At the r2SCAN, against HSE06's band edges level, Li on Be's site in CuMg4Zn4Be6AlTe16 in I-4 shows an acceptor CTL w.r.t. VBM of 0.55 eV, a depth ΔE of the deepest defect level from the closer of Ec and Ev of 0.55 eV, an E_peak of the acceptor emission of 1.80 eV and a classical carrier capture barrier ΔEb of 6.18 eV.

According to DFT-r2SCAN, Heusler Fe2VAl has an incompressibility of 239 GPa.

According to DFT-r2SCAN, MgV10Cu7 in C2/m, monoclinic has an incompressibility of 141 GPa.

At the DFT-r2SCAN level, the (001) surface plane of Zr3Te2 in I4/mmm, tetragonal shows a surface energy of 0.07 J/m².

According to DFT-r2SCAN, Sc3HfN4 in Pm-3m, cubic has a shear modulus of elasticity of 184 GPa and an E of 437 GPa.

According to DFT-r2SCAN, the (21-30) surface plane of ordered GeTe0.5S0.5 in P6_3mc, hexagonal has a surface energy of 0.24 J/m².

According to DFT-HSE06, BiAsTe3 in Fdd2, orthorhombic has a theoretical band gap of 0.66 eV.

At the DFT-PBEsol level, Na2Nb2As2O in I4/mmm, tetragonal shows a theoretical band gap of 0.00 eV.

At the r2SCAN+rVV10 level, In2Si9C9O4 in P3m1, trigonal (non-spin-polarized) shows a theoretical band gap of 0.99 eV.

At the DFT-r2SCAN level, the (131) surface plane of Sc2NiSi6 in Cmmm, orthorhombic (non-spin-polarized) shows an E_vac − EF of 4.24 eV.

According to DFT-r2SCAN, Ta2W2As in Imm2, orthorhombic has an incompressibility of 234 GPa.

At the DFT-r2SCAN level, LiIr in P-6m2, hexagonal (face: (0 0 1)) shows a weighted surface energy of the Wulff shape of 1.74 J/m², a percentage area of the main crystallographic form in the equilibrium habit of 38 %, a Wulff shape flatness of 1.23, an equilibrium crystal shape (ECS) elongation of 1, an ECS sphericity of 0.95 and an E_f of a 5 nm nanoparticle of -0.075 eV per atom.